Hf4CN3 in Pm-3m
functional: GGA-PBEsol
N(E) within ~0.2 eV of EF: 0.259 states/eV per atom

ε-Ag3Sn in Pmmn, +0.8% uniaxial strain along [001]
functional: r2SCAN+rVV10
N(E) within ~0.2 eV of EF: 0.284 states/eV per atom